bare (111)-oriented copper surface, surface Cu atom (bonded to 9 Cu, and to Cl of the adsorbate; level with the adsorbate-free surface's top heavy atom; one of 6 alike) beside reacted SO2Cl2 (split into O2S (on Cu) and 2 × Cl (on Cu)), adsorbate coverage of 1.14 per nm² by r2SCAN on r2SCAN+rVV10 geometries (remark: other products may be lower) → Bader charge on Cu in the ground state 0.14 e, Bader atomic charge q(Cu) in the core-hole final state, hole charge counted 0.63 e, spread of the Cu 2p3/2 initial-state shifts across like atoms (highest minus lowest) 0.06 eV